Computed values

| compound | symmetry | case | method | remark | result |
|---|---|---|---|---|---|
| tetragonal ZrNi2Al5 | I4/mmm | (100) face, d_slab = 8.0 Å | EAM (force field) | - | E_surf 1.13 J m-2 |
| hexagonal RbK2Bi | P-6m2 | (11-20) face, d_slab = 12.4 Å | HISS+SOC | doubtful: the gap is so narrow that the bands may be crossed or inverted | computed minimum vertical band gap 0.182 eV |
| monoclinic Ta2CrS6 | C2/m | freestanding sheet, 1-layer | rVV10 | - | cleavage energy 0.41 J m-2 |
| Ca3SiS | Imma | - | MACE-MPA-0+D3(BJ) (machine-learned potential) | - | GH 17.54 GPa; Young's modulus E in the Hill approximation 45.85 GPa; Poisson's ratio (Hill) 0.307; longitudinal acoustic velocity (polycrystalline average) 5.334 km/s; aggregate shear-wave velocity VS 2.816 km/s; Debye temperature from elastic constants 312.1 K |
| Ti2MnTe6 | C2/m | - | HISS | - | net magnetization 0.39 μB/atom |
| CaRu2Ga5 | C2/m | - | LDA (VWN) | - | electronic density of states near the Fermi level (within about 0.4 eV) 0.478 states/eV per atom |
| hexagonal Ni10Sn3 | P63/m | - | optB88-vdW | - | electronic density of states near the Fermi level (within about 0.4 eV) 1.151 states/eV per atom |
| MgCoGa2 | - | (010) slab, roughly 7 angstroms thick, using the ordered phase's crystallographic axes, outermost gallium atoms replaced by tin | HSE06 | - | computed bandgap energy 0.00 eV |
| ThCr2Si2-type BaRu2As2 | - | (101) face, d_slab = 3.9 Å | PBEsol | doubtful: the gap is so narrow that the bands may be crossed or inverted | computed minimum vertical band gap 0.104 eV |
| GdTaO4 | P2/c | Te substituting for Ta, 1 in 4 | PBEsol | - | energy of substitution 7.32 eV |
| hexagonal Ga2TeS | P63mc | freestanding sheet, 1-layer | LDA | doubtful | IP 4.92 eV |
| alpha2-Ti3Al | - | (10-10) face, d_slab = 19.7 Å | MGGAC | - | work function 3.52 eV |